Crystal & Symmetry & Method & ΔH_f [eV per atom] \\
\hline
LiGe2VO6 & P21/c & r2SCAN & -2.1 \\
Co4Zn & I4/m, No. 87 & r2SCAN & 0.0 \\
Rb4HfS4 & I-42m & r2SCAN+rVV10 & -1.5 \\
Tl2Te3O7 & P-1, No. 2 & r2SCAN & -1.0 \\
BaAg2 & Imma, No. 74 & r2SCAN & -0.3 \\
CdSnGeAsP & P1, No. 1 & HSEsol & -0.1 \\
Y3Sn & Pm-3m, No. 221 & PBEsol & -0.5 \\
Re3Os13 & Amm2 & r2SCAN & 0.1 \\